{"compound": "zinc-blende GaP", "space_group": "F-43m", "system": "Cu on Ga's site, charge -1, spin 1/2, about C1 symmetry", "method": "PBEsol on HSE06 geometries", "summed spin population Σρ(Cu) [electrons]": 0.20, "summed spin population Σρ(Ga) [electrons]": 0.12, "summed spin population Σρ(P) [electrons]": 0.68}
{"compound": "HfSiO4", "space_group": "I41/amd", "system": "Cu_Hf center, q = -2, S = 1/2, approximately C_2v symmetry", "method": "PBEsol on HSE06 geometries", "summed spin population Σρ(Cu) [electrons]": 0.70, "summed spin population Σρ(Hf) [electrons]": 0.00, "summed spin population Σρ(O) [electrons]": 0.29, "summed spin population Σρ(Si) [electrons]": 0.01}